PBEsol (partly with r2SCAN force constants) + T-matrix and Boltzmann transport gives O_i in zincblende gallium(III) phosphide (defect charge -2, carrier-phonon scattering not included) (remark: the same calculation in r2SCAN missed its lab check on dopants that give free carriers; the defect's scattering is probably a little low) a defect concentration at which κ_latt(300 K) is 10% below its defect-free value of 2.9e+18 cm⁻³ and a defect concentration at which κ_latt(300 K) is 50% below its defect-free value of 4.7e+19 cm⁻³. r2SCAN + T-matrix and Boltzmann transport predicts that Si_i in zincblende boron monophosphide (space group F-43m, no. 216) (defect charge +2, carrier-phonon scattering not included) (remark: this method missed its lab check on dopants that give free carriers) has a defect concentration at which κ_latt(300 K) is 10% below its defect-free value of 3.1e+18 cm⁻³ and a defect concentration at which κ_latt(300 K) is 50% below its defect-free value of 5.7e+19 cm⁻³. PBEsol (partly with r2SCAN force constants) + T-matrix and Boltzmann transport predicts that Ge_Si in 3C-carborundum (charge state q = 0) (remark: the same calculation in r2SCAN missed its lab check; may not be converged in the phonon mesh) has a defect concentration at which κ_latt(300 K) is 10% below its defect-free value of 4.9e+18 cm⁻³ and a defect concentration at which κ_latt(300 K) is 50% below its defect-free value of 1e+20 cm⁻³. r2SCAN + T-matrix and Boltzmann transport predicts that Y_Zn in B4 zinc(II) oxide (q = +1, w/o free-carrier scattering, directional avg.) (remark: this method missed its lab check on dopants that give free carriers; the defect's scattering is probably a little low) has a defect concentration at which κ_latt(300 K) is 10% below its defect-free value of 1.1e+19 cm⁻³ and a defect concentration at which κ_latt(300 K) is 50% below its defect-free value of 2.3e+20 cm⁻³.